Simulation summary

| Formula | Theory | Remark | Result |
|---|---|---|---|
| BaHfN₂ (001) covered by TiN (100) | r2SCAN+rVV10 | this method failed a lab check: work of separation | work per unit area to separate the interface into two free surfaces 0.97 J/m^2 |
| MoO₃ (100) covered by Ga₂AsP (100) [zincblende (110)] | r2SCAN+rVV10 | - | work per unit area to separate the interface into two free surfaces 0.48 J/m^2; shortest interatomic distance across the interface 1.97 Å; potential step due to the interface dipole -1.20 eV |
| MgSe₂ (100) covered by Al (100) | r2SCAN+rVV10 | this method failed a lab check: work of separation | work per unit area to separate the interface into two free surfaces 1.32 J/m^2 |
| Y₂C (0001) covered by TiGe₂ (111) | r2SCAN+rVV10 | - | work per unit area to separate the interface into two free surfaces 2.66 J/m^2; shortest interatomic distance across the interface 2.83 Å; contact potential difference V_CPD 0.46 eV |
| F-43m TiPtGe(110) on P-43n Ag3PO4(110) | r2SCAN+rVV10 | - | work per unit area to separate the interface into two free surfaces 2.47 J/m^2; shortest interatomic distance across the interface 1.87 Å; potential step due to the interface dipole -0.40 eV |
| WO₃ (−101) with a TiN (001) overlayer | r2SCAN+rVV10 | this method failed its lab check | reversible work per unit area to separate the interface into two free surfaces 1.18 J/m^2; W_adh (upper limit 2 × metal surface energy) 1.18 J/m^2; wetting angle θ 110 degrees |
| Pm-3m NbRh3(111) on P21/c ZrO2(110) | r2SCAN+rVV10 | this method failed a lab check: work of separation | work per unit area to separate the interface into two free surfaces 1.97 J/m^2 |
| MgGeN₂ (010) covered by ScGe₂ (010) | r2SCAN+rVV10 | this method failed a lab check: work of separation | work per unit area to separate the interface into two free surfaces 2.74 J/m^2 |
| YSi (111) with a Sn (100) overlayer | r2SCAN+rVV10 | this method failed its lab check | reversible work per unit area to separate the interface into two free surfaces 1.54 J/m^2; W_adh (upper limit 2 × metal surface energy) 1.19 J/m^2; wetting angle θ 0 degrees |
| C2/m TaSb2(10-1) on R3m GeTe(11-20) | r2SCAN+rVV10 | this method failed a lab check: work of separation | work per unit area to separate the interface into two free surfaces 0.51 J/m^2 |
| Im-3m Mo(110) on Pnma NiSi(001) | r2SCAN+rVV10 | - | work per unit area to separate the interface into two free surfaces 4.17 J/m^2; shortest interatomic distance across the interface 2.42 Å; contact potential difference V_CPD 0.09 eV |
| Mg₃P₂ (110) covered by CdBr₂ (0001) [4H polytype] | r2SCAN+rVV10 | - | work per unit area to separate the interface into two free surfaces 0.20 J/m^2; shortest interatomic distance across the interface 3.02 Å; potential step due to the interface dipole -0.36 eV |
| P63/mmc Zr(0001) on R-3m CdCN2(01-12) | r2SCAN+rVV10 | this method failed a lab check: work of separation | work per unit area to separate the interface into two free surfaces 3.14 J/m^2 |
| Mo₂GaC (10-12) covered by TbAs (100) | r2SCAN+rVV10 | - | work per unit area to separate the interface into two free surfaces 1.79 J/m^2; shortest interatomic distance across the interface 2.70 Å; contact potential difference V_CPD -0.03 eV |
| CuAlO₂ (01−12) with a Rh (001) overlayer | r2SCAN+rVV10 | this method failed a lab check: a work of adhesion's change between two substrates | reversible work per unit area to separate the interface into two free surfaces 1.66 J/m^2; W_adh (upper limit 2 × metal surface energy) 1.66 J/m^2; wetting angle θ 117 degrees |
| Ag(001) on LaScO3(100) (orthorhombic perovskite structure) | r2SCAN+rVV10 | this method failed a lab check: a work of adhesion's change between two substrates | reversible work per unit area to separate the interface into two free surfaces 0.99 J/m^2; W_adh (upper limit 2 × metal surface energy) 0.99 J/m^2; wetting angle θ 104 degrees |
| P4/mmm MnPt(110) on P-62m CaAgP(10-10) | r2SCAN+rVV10 | this method failed a lab check: work of separation | work per unit area to separate the interface into two free surfaces 2.67 J/m^2 |
| Nb₃Sn (100) covered by ZrRh₃ (100) | r2SCAN+rVV10 | - | work per unit area to separate the interface into two free surfaces 4.66 J/m^2; shortest interatomic distance across the interface 2.45 Å; contact potential difference V_CPD 1.16 eV |
| Fm-3m HoAs(100) on P-3m1 Ba5Ta4O15(0001) | r2SCAN+rVV10 | this method failed a lab check: work of separation | work per unit area to separate the interface into two free surfaces 0.47 J/m^2 |
| CdP₂ (100) covered by GeSb₂Te₄ (0001) | r2SCAN+rVV10 | - | work per unit area to separate the interface into two free surfaces 0.40 J/m^2; shortest interatomic distance across the interface 2.95 Å; potential step due to the interface dipole -0.12 eV |
| ZnTe (110) covered by tetragonal ZrO₂ (100) | r2SCAN+rVV10 | - | work per unit area to separate the interface into two free surfaces 0.67 J/m^2; shortest interatomic distance across the interface 1.88 Å; potential step due to the interface dipole -1.99 eV |
| Ag(001) on Y2Si2O7(110) (thortveitite structure) | r2SCAN+rVV10 | this method failed a lab check: a work of adhesion's change between two substrates | reversible work per unit area to separate the interface into two free surfaces 0.73 J/m^2; W_adh (upper limit 2 × metal surface energy) 0.73 J/m^2; wetting angle θ 116 degrees |
| PbS (100) covered by rhombohedral BaTiO₃ (11-20) | r2SCAN+rVV10 | - | work per unit area to separate the interface into two free surfaces 0.53 J/m^2; shortest interatomic distance across the interface 2.42 Å; potential step due to the interface dipole -0.02 eV |
| Ca₄P₂O (001) covered by TiO₂ (100) [P4₂/mnm] | r2SCAN+rVV10 | - | work per unit area to separate the interface into two free surfaces 0.98 J/m^2; shortest interatomic distance across the interface 2.23 Å; potential step due to the interface dipole 1.63 eV |